Computed values

Experiment gives Ni (Fm-3m) a mean surface energy of 1.73 J/m². According to PBEsol, a Ni(111) slab (14.0 Å thick) has a surface energy per unit area of 2.3 J m-2. At the HSE06+D3(BJ) level, a Mg_Sb center in BiSbAs2 (space group No. 160) (1 of 7 replaced) shows a substitution energy E_sub of -0.8 eV. According to HSE06, an In_Al⁰ center in InAlAsSb (space group No. 156) (36-site supercell) has a calculated width of the largest electronic gap close to E_F of 0.562 eV and a calculated gap between the highest occupied and lowest unoccupied levels of 0.562 eV. At the PET-OMAD-S (machine-learned potential) level, Pb substituting for Al in TiNb2Ru4Al (space group R-3m) (1 in 4) shows a substitution energy E_sub of 3.0 eV. According to PBEsol, a Bi_Si center (5-fold site) in BaPdSi3 (space group No. 107) (1 of 15 replaced) has a N(E) within ~0.4 eV of E_F of 0.328 states/eV per atom. According to r²SCAN, TlIn4I5 (space group No. 71) has a V/N of 43 Å3/atom. At the r²SCAN+rVV10 level, a two-dimensional structure of Pb2CdO2Cl2 (space group No. 12) (1L) shows an IP of 6.2 eV. At the HSE06 level, a V_Pb⁰ center (site 1 of 2) in CaPb4S5 (space group No. 71) (30-site supercell) shows a calculated width of the largest electronic gap close to E_F of 1.520 eV and a calculated gap between the highest occupied and lowest unoccupied levels of 0.000 eV.